Simulation summary

## gaseous MoMeCl4, name: tetrachloro(methyl)molybdenum
binary-encounter-Bethe (BEB) theory on G0W0 levels//ωB97X-D3(BJ) results
remark: not checked against measurements
peak electron-impact TICS: 22.1 Å²
energy of the electron-impact ionisation cross-section maximum: 69 eV

## first transition state (TS1) along the pathway by which H₃PO₄ breaks the Si–O bond of SiF₃-OSiH₃ (a cluster representing SiO₂) in water, no further explicit waters, etchant at 1 mol/L, associative path; at this point: Si-O forms
ωB97M-V/SMD//B3LYP-D4 results
Si-O WBO (bond to leaving group): 0.76
IAO atomic charge at the Si centre: 2.07 e
leaving-oxygen IAO charge: -1.02 e
Wiberg bond index of the forming Si–O bond: 0.24

## H-terminated AlN(0001)-(2×2) with N adatoms, reaction CH3(g) + H* → CH4(g) (abstraction by a radical) at a surface N adatom, 1.00 nm² cell
RPBE//r²SCAN+rVV10 results
remark: r2SCAN+rVV10 missed its lab check on barriers; a higher saddle may lie on the way; the barrier may be largely the molecule's release from another site
ETS relative to separated reactants: 0.52 eV
energy barrier of the reverse surface reaction, from adsorbed products: 0.24 eV

## gas-phase dissociative ionization e⁻ + AcOnBu → CH3C(O)OCH2⁺ + nPr + 2 e⁻, parent molecule: butyl acetate
CCSD(T)//ωB97X-D3(BJ) results
thermochemical threshold at 0 K: 10.95 eV

## Q³ α-cristobalite SiO₂(101) surface (4.9 SiOH nm⁻²), band of the rock of CH3 bonded to Si (mixed with the antisymmetric Si-C stretch of CH3 bonded to Si; the 2nd highest in wavenumber of 3 such; 2 modes per cell) at the reacting site before the step O-SiMe3* + Si2Cl6 → O-Si(SiCl3)Cl2* + SiMe3Cl (earlier: SiMe3(NMe2) binds at O-H and loses NMe2 as HNMe2; SiCl3 = trichlorosilyl), 1.6 nm² cell
rev-vdW-DF2 results
remark: not checked against measurements
IR intensity per cell from the dynamic dipole normal to the surface: 0.2 km/mol

## wurtzite GaN (space group P6₃mc), P on the N site neighboring Mn on the Ga site, charge 0, spin 2, about C3v symmetry, nucleus: Ga with 4 N at 1.92 to 1.96 Å, 3.25 Å from the atom with the most spin, mean of 6 alike
PBEsol on HSE06 geometries results
remark: the isotropic part lacks core polarization
Fermi contact term for ⁶⁹Ga: 23.0 MHz
b(⁶⁹Ga) (axial hf term, A∥ = a + 2b): 1.16 MHz

## Mo(110), with half a layer of O in threefold hollows (2×1), C atom (in C12H10Co2O6; bonded to H, C and 2 Co) of reacted dicobalt hexacarbonyl tert-butylacetylene (rearranged), coverage 0.55 per nm²
r²SCAN ΔSCF on r²SCAN+rVV10 geometries results
remark: its lab check passed, but had no case like this; other products may be lower
EB(C 1s) (EF = 0, calibrated to one experimental line): 283.99 eV

## interstitial H near the interface of amorphous La2O3 on amorphous SiO2, 4.0 Å into the amorphous La2O3 from interface 1, bonded to 1 O at charge +2, bonded to 2 La at charge -1
HSE06 results
remark: one site in one model; the H stays a proton, with its electrons on the stack's own atoms; a charge may be bound only by the small cell
total spin magnetic moment (q = 0): 1 Bohr magnetons
nearest-neighbor distance of the H atom, to O, charge state 0: 0.986 angstrom
IAO charge of the H atom, charge state 0: 0.35 e
max. Hirshfeld spin per atom (La, q = 0): 0.20 Bohr magnetons

## ordered Mg₀.₁₂₅Zn₀.₈₇₅Se (space group F4̄3m), Cr on the Zn site, an ordered alloy, on the 4b site with 4 Se neighbours at a mean 2.47 Å
HSE06 results
remark: less sure for a partly filled d or f shell; the host's gap may be too narrow; this method missed its lab check
(+1/0) defect level above the top of the valence band: 0.48 eV
(+1/0) defect level below the bottom of the conduction band: 2.02 eV
(0/-1) defect level above the top of the valence band: 2.22 eV
(0/-1) defect level below the bottom of the conduction band: 0.28 eV

## NbB2 (space group P6/mmm), Bi migration by the vacancy mechanism, on Nb's site, paired with a vacancy of Nb
r2SCAN results
Bader charge on Bi in the most stable configuration: 1.04 e
magnetic moment of the bismuth atom in the minimum-energy configuration: 0 Bohr magnetons
relaxation volume Ω_rel of the lowest-energy state: 7.2 Å^3
shortest Bi–B interatomic distance in the most stable configuration: 2.39 angstrom
shortest Bi–Nb interatomic distance in the most stable configuration: 2.99 angstrom

## monoclinic ZrO₂ (space group P2₁/c), Y on the Zr site neighboring Y on the Zr site, charge -1, spin 1/2, about C1 symmetry, nucleus: O with 2 Zr at 2.02 to 2.05 Å and 1 Y at 2.28 Å, 2.81 Å from the atom with the most spin
HSE06 results
remark: this charge is never the stable one
oxygen-17 hyperfine interaction tensor eigenvalue closest to zero: 1.14 MHz
intermediate-magnitude principal value of the ¹⁷O hyperfine tensor: 1.35 MHz
¹⁷O A-tensor eigenvalue of largest magnitude: -9.46 MHz
core spin-polarisation contribution to A_iso(¹⁷O): 2.83 MHz

## rutile SnO2 (space group P42/mnm), Ca on Sn's site, charge -1, spin 1/2, about Cs symmetry, nucleus: Ca with 6 O at 2.19 to 2.37 Å, part of the defect, 2.37 Å from the atom with the most spin
PBEsol on HSE06 geometries results
remark: the isotropic part lacks core polarization
isotropic hyperfine coupling constant a_iso of ⁴³Ca: 1.67 MHz
anisotropic ⁴³Ca hyperfine constant b (A∥ = a + 2b): -0.06 MHz